DFT results

HfZrCN (space group P-6m2), superlattice, 2/2 stacking by RPA@r2SCAN => E_form -1.4 eV/atom
ordered AgAl0.5Ga0.5S2 (space group I-4), superlattice, 1/1 stacking by DFT-PBEsol => volume 21 Å³ per atom
AgIn3SbAsSe2 (space group Pmm2), superlattice, 1/1 stacking by SOGGA => volume 29 Å³ per atom
RuPtCuAl3 (space group Cmmm), 2 + 2 superlattice by DFT-r2SCAN => average distance between Pt and its 14 nearest neighbours 2.810 Å
cubic CaSiO3 perovskite by DFT-HSE06 => E_form -2.9 eV/atom; vs expt.: CaSiO3 (β (wollastonite), P-1): formation enthalpy = -378.6 kcal/mol (298 K)
Cs2BiSbS4 (space group R3m), 2 + 2 superlattice by DFT-PBEsol => conduction-band effective mass 0.25 m₀
ordered Ta0.5Nb0.5Au4Ag (space group P4/mmm), superlattice, 2/2 stacking by PET-MAD-S 1.6 (machine-learned potential) => volume 18 Å³ per atom
ordered Ba0.75Sr0.25CaSn0.5Si0.5 (space group P1), superlattice, 2/2 stacking by DFT-r2SCAN => crystallographic density Dx 3.783 g/cm³, ⟨dNN⟩ 3.237 Å, cell length a 8.614 Å, lattice parameter b 9.399 Å, length of lattice vector c 10.34 Å, average distance between Sn and its 9 nearest neighbours 3.496 Å
Ti2Tc2NiPdAl2 (space group P-4m2), superlattice, 1/1 stacking by DFT-PBEsol => volume 14 Å³ per atom
Fe2MnPt2Ni (space group P4mm) by DFT-HSE06 (remark: not the ground state) => highest spin magnetic moment among all atomic sites 4.080 μ_B
PdAg2Au2 (space group Pmmm), superlattice, 1/1 stacking by EAM (force field) => B0 147 GPa
AlTe (space group P63/mmc) by mBEEF => E_form -0.2 eV/atom
Mg2TaPt3 (space group P4/mmm) by DFT-r2SCAN (remark: doubtful: the k-mesh, or the interpolation on it, may be too coarse) => cell length a 2.894 Å, length of lattice vector c 11.26 Å
ordered Ta0.5Nb0.5S2 (space group P-3m1), superlattice, 1/1 stacking by PBEsol+DMFT => maximum PM-phase persistent d-shell moment 0.154 μ_B, max. d-shell μ_inst 1.677 μ_B, quasiparticle mass enhancement 1/Z 1.072
LuScSe4 (space group P4/nmm), superlattice, 2/2 stacking by PET-OMat-S (machine-learned potential) => E_form -1.4 eV/atom
InN (space group F-43m) by DFT (LDA) => E_form -0.2 eV/atom; vs expt.: InN (P63mc): formation enthalpy = -4.8 kcal/mol (298 K)
NpO2F2, isolated sheet by rev-vdW-DF2 => highest spin magnetic moment among all atomic sites 1.089 μ_B
LaPrFe2Ge6 (space group Pmn21), 2 + 2 superlattice by DFT-PBEsol => average distance between La and its 17 nearest neighbours 3.269 Å
Ir4CoPtNi2 (space group P-4m2), 1 + 1 superlattice by DFT-HSE06 => E_form 0.2 eV/atom
ordered CoTe0.5Se0.5S (space group Pm), superlattice, 1/1 stacking by DFT-PBEsol => volume 16 Å³ per atom
PdCd4Au2 (space group P-4m2) by DFT-r2SCAN => density of states N(E) averaged over approximately EF ± 0.4 eV 0.320 states/eV per atom
AlGaSnBi2 (space group P4/mmm), superlattice, 2/2 stacking by DFT-PBEsol => reflectivity at 589 nm 81.98 %, optical constant n at 589 nm 1.847, extinction coefficient k at 589 nm 5.737, optical constant n at 193 nm 0.344, extinction coefficient k at 193 nm 2.025
Hf4Cr2ZnCd (space group Pmmm), 1 + 1 superlattice by DFT-PBEsol => B0 130 GPa
ScCoC2 (space group Amm2) by WC => density of states N(E) averaged over approximately EF ± 0.4 eV 0.432 states/eV per atom
RbInAsH (space group P63mc) by PET-OMAD-S (machine-learned potential) => E_form -0.3 eV/atom
SrH2S2, isolated sheet, bilayer, one layer rotated by 180°, H directly above S by HSE06+D3 => calculated E_gap 4.9 eV
La2CoNiCu2Si4 (space group P4mm), superlattice, 1/1 stacking by PET-OMat-S (machine-learned potential) => B0 112 GPa
HfNi4Hg (space group F-43m) by mBEEF (remark: doubtful: it includes the strain energy of another functional's geometry) => E_form -0.3 eV/atom
Hg5ZnSe2Te4 (space group P3m1) by SevenNet-0 (machine-learned potential) => polycrystalline shear modulus in the Voigt-Reuss-Hill approximation 8.73 GPa, VRH Young's modulus 24.25 GPa, single-crystal elastic constant C11 47.46 GPa, single-crystal elastic constant C12 28.81 GPa, single-crystal elastic constant C13 28.61 GPa, single-crystal elastic constant C33 60.32 GPa
Tl2Ag2SeS (space group P4mm), 1 + 1 superlattice by DFT-HSE06 => volume 26 Å³ per atom
ordered CuCNSe0.5S0.5 (space group Pm), superlattice, 1/1 stacking by DFT-HSE06 => E_form 0.2 eV/atom
TaNb2Ge2 (space group P4/mbm) by DFT-r2SCAN => volume 17 Å³ per atom